DFT results

With HSE06, we obtain for a (010) slab of Al5P3As2 in Cm (5.9 Å thick layer) an E_vac − E_CBM of 4.94 eV.
Calculations on PdGeSe4 in P2/m with HSE06+D3(BJ) yield a calculated bandgap of 0.00 eV.
With MS-PBEl, we obtain for Pd4Co3NiGe4 in I-42m a magnetization M of 0.18 μB/atom.
Calculations on PbCd2STe2 in P3m1 with HSE06 yield a calculated bandgap of 1.61 eV.
With r2SCAN, we obtain for an Y atom occupying a La lattice site in La3HfBi5 in P63/mcm (1-in-12 replacement) an a-axis lattice constant of 9.839 Å, a lattice parameter c of 6.561 Å, an average of the 9 shortest interatomic distances from the doping site of 3.415 Å and a volume change per atom of -0.659 %.
Calculations on a neutral vacancy on the W sublattice (next to 2 Mo and 6 W) in W7Mo in Im-3m (calculated in a cell of 32 atoms) with optB88-vdW yield a near-Fermi-level density of states (DOS, window half-width ≈ 0.4 eV) of 0.508 states/eV per atom.
With r²SCAN+rVV10, we obtain for HfZr2Zn3 in P4/mmm a near-Fermi-level density of states (DOS, window half-width ≈ 0.2 eV) of 0.213 states/eV per atom.
With r²SCAN+SOC, we obtain for Hf4TiCrC4 in C2/m a near-Fermi-level density of states (DOS, window half-width ≈ 0.4 eV) of 0.554 states/eV per atom.